| formula | space group | theory | result |
|---|---|---|---|
| α-TeO$_2$ | P4$_1$2$_1$2 | r2SCAN | number of electrons in occupied 5s states per Te atom 1.4; centre of gravity of the occupied Te 5s states with respect to the top of the valence band -8.04 eV; number of electrons in occupied 5p states per Te atom 1.8; centre of gravity of the occupied Te 5p states with respect to the top of the valence band -4.43 eV; number of electrons in occupied 2p states per O atom 5.0; centre of gravity of the occupied O 2p states with respect to the top of the valence band -2.82 eV |
| C5N2S3Cl3 | P21/c | r2SCAN+rVV10 | number of electrons in occupied 3p states per Cl atom 5.0; centre of gravity of the occupied Cl 3p states with respect to the top of the valence band -5.02 eV |
| Mg$_2$IrGa$_6$ | P$\bar{3}$m1 | r2SCAN | E$_f$ -0.23 eV atom⁻¹ |
| SbSe | Imm2 | r2SCAN+rVV10 | density of states at the Fermi level 0.035 per eV per atom |